First-principles data

Q: What does HSE06 give for GaInCu2Se4 in #82?
A: The computed direct gap Eg^dir is 1.08 eV and the computed band-gap energy (incl. SOC) is 0.99 eV.

Task: estimate the r2SCAN result for ZrMg2B4O10 in #7.
Answer: heat of formation -2.9 eV/atom

Q: What does r2SCAN give for platinum(III) oxide in #65?
A: The mean atomic volume is 12 A^3/atom.

Q: What does r²SCAN+rVV10 give for GaP3N6 in #14?
A: The density is 3.59 g/cm^3, the E_compound − E_competing phases is -76 meV per atom and the atomization energy per atom is 4.83 eV/atom.